First-principles data

Task: estimate the HSE06 hybrid DFT result for Na7La8NS14 (Cm).
Answer: calculated band gap 3.13 eV

Q: What does HSEsol give for CuIn$_{23}$Sb$_{8}$S$_{48}$ (Pm, no. 6)?
A: The ΔH$_{f}$ is -0.53 eV atom⁻¹.

Q: What does GGA-PBEsol give for La$_{3}$Al (I4/mmm, no. 139)?
A: The magnetic moment per atom is 0.00 μ_B/atom.

Task: estimate the r2SCAN meta-GGA result for Zn$_{3}$TaN$_{4}$ (010) (Pmn2$_{1}$, no. 31).
Answer: electron work function 5.52 eV